Calculated properties

At the BEEF-vdW level, the vanadium oxide VO$_{2}$ [P6$_{3}$mc, no. 186] shows a D(E) averaged from about 0.2 eV below to about 0.2 eV above E$_{F}$ of 0.703 states/eV per atom, a near-E$_{F}$ spin polarization of 99.99 % and a largest on-site spin moment of 1.008 μ_B. According to PBEsol, the sodium silver telluride NaAgTe [P6$_{3}$/mmc, no. 194] has a bulk modulus K of 31 GPa. At the r²SCAN level, the magnesium zinc oxide Mg$_{2}$ZnO$_{3}$ [P4/nmm, no. 129] (+1.5% [100] uniaxial strain) shows a strain energy per atom of 1.765 meV/atom and a uniaxial stress (+ tensile, − compressive) of 4.136 GPa. According to HISS, ZrAuCu4 [F-43m] has a volume of 14.0 Å3/atom.